Simulation summary

CsLiCl2 (space group P4/nmm) by PET-OMat-S (machine-learned potential) → compression modulus 17 GPa
YScCu2 (space group P4/mmm) by GGA-PBEsol → compression modulus 86 GPa
ZrNb2CN2 (space group Immm) by GGA-PBEsol → compression modulus 291 GPa
Nb4CN4 (space group I4/m) by PET-OMAD-S (machine-learned potential) → compression modulus 261 GPa